Crystal, Case, Method, Remark, Result
the reaction Al(C2H5)3* → Al(C2H5)2* + C2H5* on Al/Rh-terminated RhAl(110) precovered with 4.0 C2H5 per nm², 1.01 nm² cell, RPBE//rev-vdW-DF2, "the barrier may be too high, as the path starts above the reactants' lowest state; the layer rearranges into a higher form than its reference, and a lower one may exist; the saddle is mainly another motion than the bond's breaking", "Ea,app (from the gas-phase reactant) 2.32 eV; transition-state destabilization relative to the clean surface, both energies referenced to the gas (positive = less stable) 2.12 eV"
reaction Ru(PhEt)(chd)* → Ru(chd)* + PhEt* on Ru(0001) precovered with 3.8 NH per nm², "1.59 nm² cell, PhEt: ethylbenzene, chd: 1,3-cyclohexadiene", optB88-vdW//rev-vdW-DF2, the same calculation in rev-vdW-DF2 missed its lab check on clean surfaces' barriers; any barrier to entering the layer is left out, "Ea,app (from the gas-phase reactant) -0.11 eV"
HCHO* → CH2* + O* on Mo(110) precovered with 8.9 Cl/nm², surface cell area 1.12 nm², r2SCAN+rVV10//rev-vdW-DF2, "the same calculation in rev-vdW-DF2 missed its lab check on clean surfaces' barriers; the layer rearranges into a higher form than its reference, and a lower one may exist; any barrier to entering the layer is left out", "Ea,app (from the gas-phase reactant) -0.37 eV"
CH3CH2I* → CH2CH2I* + H* on Rh(111) precovered with 3.0 PF3/nm², surface cell area 1.01 nm², optB88-vdW//rev-vdW-DF2, the same calculation in rev-vdW-DF2 missed its lab check on clean surfaces' barriers; any barrier to entering the layer is left out; further bonds break past the saddle, "Ea,app (from the gas-phase reactant) -0.45 eV"
the reaction SiF(CH3)3* → SiF(CH3)2* + CH3* on W(110), -, RPBE//rev-vdW-DF2, "a lower path, on which other bonds change too, may exist; only an estimate, as no saddle converged", "Ea,app (from the gas-phase reactant) 1.85 eV"
HCHO* → HCO* + H* on Ir(111) precovered with 7.8 Cl/nm², surface cell area 1.03 nm², r2SCAN+rVV10//rev-vdW-DF2, "the same calculation in rev-vdW-DF2 missed its lab check on clean surfaces' barriers; the layer rearranges into a higher form than its reference, and a lower one may exist; the search may have missed a lower arrangement of the layer; any barrier to entering the layer is left out", "Ea,app (from the gas-phase reactant) -0.17 eV"
the reaction SiHCl3* → SiHCl2* + Cl* on Co/Si-terminated CoSi(100) precovered with 8.5 Cl per nm², 1.17 nm² cell, optB88-vdW//rev-vdW-DF2, "the same calculation in rev-vdW-DF2 missed its lab check on clean surfaces' barriers; the saddle has no imaginary mode on a rigid slab; the layer rearranges into a higher form than its reference, and a lower one may exist; any barrier to entering the layer is left out", "Ea,app (from the gas-phase reactant) 2.66 eV"
the reaction Ni(Me-amd)2* → Ni(CH3NC(CH3)NCH2)(Me-amd)* + H* on Al/Ni-terminated NiAl(110) precovered with 5.5 C2H5 per nm², "1.64 nm² cell, Me-amd: N,N'-dimethylacetamidinate", rev-vdW-DF2, "this method missed its lab check on clean surfaces' barriers; the barrier may be far too high, as the path may not begin at the reactant's lowest pose; counts from the reactant's rearranged layer; the top may be too high, as its layer is in a higher form than the reactant's; the search may have missed a lower arrangement of the layer; getting through the layer probably has a higher barrier", "Ea,app (from the gas-phase reactant) 0.98 eV"
reaction Si3H8* → SiH3SiH2SiH2* + H* on Si-terminated TaSi2(10-12) precovered with 7.9 CH3O per nm², surface cell area 1.53 nm², rev-vdW-DF2, "this method missed its lab check on clean surfaces' barriers; the layer has a lower arrangement that the search missed; the surface itself rearranges; counts from the reactant's rearranged layer; the top may be too high, as its layer is in a higher form than the reactant's; the search may have missed a lower arrangement of the layer; may include a further rebuilding of the surface; getting through the layer probably has a higher barrier", "Ea,app (from the gas-phase reactant) 0.78 eV"
reaction HCl* → Cl* + H* on Si-terminated Mo3Si(110) precovered with 11.8 O per nm², surface cell area 1.35 nm², RPBE//rev-vdW-DF2, the layer has a lower arrangement that the search missed; the surface itself rearranges, "Ea,app (from the gas-phase reactant) 0.74 eV"
the reaction SiH3N(CH3)2* → N(CH3)2* + SiH3* on Ni-terminated δ-Ni2Si(100) (axes b < a < c) precovered with 2.9 PF3 per nm², 1.05 nm² cell, r2SCAN+rVV10//rev-vdW-DF2, the same calculation in rev-vdW-DF2 missed its lab check on clean surfaces' barriers, "Ea,app (from the gas-phase reactant) -1.44 eV; transition-state destabilization relative to the clean surface, both energies referenced to the gas (positive = less stable) 0.18 eV"
SiH4* dissociation into SiH3* and H* on Si-terminated NbSi2(10-12) with 16.3 preadsorbed F atoms per nm², surface cell area 1.53 nm², RPBE//rev-vdW-DF2, "the layer has a lower arrangement that the search missed; the surface itself rearranges; the layer rearranges into a higher form than its reference, and a lower one may exist; may include a further rebuilding of the surface", "Ea,app (from the gas-phase reactant) 2.29 eV"
SiHCl3* → SiHCl2* + Cl* on Si-terminated C54-TiSi2(111) with preadsorbed CH3CH(CH3)O at 4.4 nm⁻², surface cell area 1.36 nm², optB88-vdW//rev-vdW-DF2, "the same calculation in rev-vdW-DF2 missed its lab check on clean surfaces' barriers; the layer has a lower arrangement that the search missed; the surface itself rearranges; counts from the reactant's rearranged layer; the search may have missed a lower arrangement of the layer; the barrier may be too low, as DFT didn't follow the whole path; a lower path may have been missed", "Ea,app (from the gas-phase reactant) 1.20 eV"
decomposition of Al(CH3)3* to Al(CH3)2* + CH3* on F-covered Al/Ir-terminated IrAl(110) at 9.8 F/nm², surface cell area 1.02 nm², rev-vdW-DF2, "this method missed its lab check on clean surfaces' barriers; the layer has a lower arrangement that the search missed; the surface itself rearranges; the layer rearranges into a higher form than its reference, and a lower one may exist; the search may have missed a lower arrangement of the layer; may include a further rebuilding of the surface; an earlier saddle may be higher", "Ea,app (from the gas-phase reactant) -2.41 eV"
the reaction CH3CH(CH3)CH3* → CH3CH(CH2)CH3* + H* on Al/Ru-terminated RuAl(110), -, RPBE//rev-vdW-DF2, -, "Ea,app (from the gas-phase reactant) 1.00 eV"
decomposition of surface-bound SiH3Cl to surface-bound SiH2Cl and H on Si-terminated MnP-type RhSi(011) (b < a < c) bearing a F precoverage of 15.2 per nm², surface cell area 1.58 nm², RPBE//rev-vdW-DF2, "the layer has a lower arrangement that the search missed; the surface itself rearranges; counts from the reactant's rearranged layer; the top may be too high, as its layer is in a higher form than the reactant's; may include a further rebuilding of the surface; the layer is metastable; a lower path, on which other bonds change too, may exist; only an estimate, as no saddle converged; a reactant or product has no intact minimum", "Ea,app (from the gas-phase reactant) 3.30 eV"
the reaction SiH3CH3* → SiH2CH3* + H* on Si-terminated tetragonal MoSi2(112) precovered with 4.0 PF3 per nm², 1.24 nm² cell, RPBE//rev-vdW-DF2, "the layer has a lower arrangement that the search missed; the surface itself rearranges; counts from the reactant's rearranged layer; the top may be too high, as its layer is in a higher form than the reactant's; the search may have missed a lower arrangement of the layer; only an estimate, as no saddle converged", "Ea,app (from the gas-phase reactant) 1.30 eV"
reaction Ti(CH3)Cl3* → Ti(CH2)Cl3* + H* on Al-terminated γ-TiAl(110) precovered with 17.5 Al per nm², surface cell area 1.37 nm², r2SCAN+rVV10//rev-vdW-DF2, the same calculation in rev-vdW-DF2 missed its lab check on clean surfaces' barriers; DFT didn't follow the whole path; the slab's lower magnetic state isn't used, "Ea,app (from the gas-phase reactant) 0.02 eV; transition-state destabilization relative to the clean surface, both energies referenced to the gas (positive = less stable) 1.05 eV"
elementary step Cu(hfac)(cod)* → Cu(cyclo[CCH2CH2CHCHCH2CH2CH])(hfac)* + H* on θ-CuAl2(001) (Al termination) precovered with 3.8 CH3/nm², "1.83 nm² cell, cod: 1,5-cyclooctadiene, hfac: hexafluoroacetylacetonate", optB88-vdW//rev-vdW-DF2, "the same calculation in rev-vdW-DF2 missed its lab check on clean surfaces' barriers; the surface itself rearranges; the search may have missed a lower arrangement of the layer; the barrier may be too low, as DFT didn't follow the whole path", "Ea,app (from the gas-phase reactant) -2.42 eV"
"WOCl4* → WCl4* + O* on H-precovered, Si-terminated tetragonal WSi2(112) (7.2 H/nm²)", surface cell area 1.24 nm², r2SCAN+rVV10//rev-vdW-DF2, "the same calculation in rev-vdW-DF2 missed its lab check on clean surfaces' barriers; the layer rearranges into a higher form than its reference, and a lower one may exist; any barrier to entering the layer is left out; DFT didn't follow the whole path", "Ea,app (from the gas-phase reactant) -0.58 eV"
*CH2CHNCCH2 → *CH2CNCCH2 + *H on the Co/Si-terminated CoSi2(110) facet, -, RPBE//rev-vdW-DF2, -, "Ea,app (from the gas-phase reactant) -0.71 eV"
"step HCl* → Cl* + H* on the Si-terminated PtSi(011) surface, axes b < a < c, with a Pt precoverage of 7.6 nm⁻²", surface cell area 1.58 nm², RPBE//rev-vdW-DF2, the layer has a lower arrangement that the search missed; the saddle has no imaginary mode on a rigid slab, "Ea,app (from the gas-phase reactant) 0.19 eV"